{"formula": "SnPtZr", "sg": "#216", "case": "temperature: 300", "xc": "Boltzmann equation in PET-MAD, on a structure that the potential relaxed and DFT didn't", "ratio of the best direction's lattice thermal conductivity to the worst's at 300 K by the Boltzmann equation in a learned potential": 1.00, "mean lattice thermal conductivity with one isotope of each element at 300 K by the Boltzmann equation in a learned potential [W/(m K)]": 13.49, "mean width of the phonons, as a share of their frequency, at 300 K by the Boltzmann equation in a learned potential [%]": 0.54, "share of the lattice thermal conductivity that is tunnelling between modes at 300 K by the Boltzmann equation in a learned potential [%]": 0.49, "share of the heat-carrying phonons' scattering that is by four-phonon collisions at 300 K by the Boltzmann equation in a learned potential [%]": 7.0, "free path beyond which half of the heat is carried at 300 K by the Boltzmann equation in a learned potential [nm]": 50.5}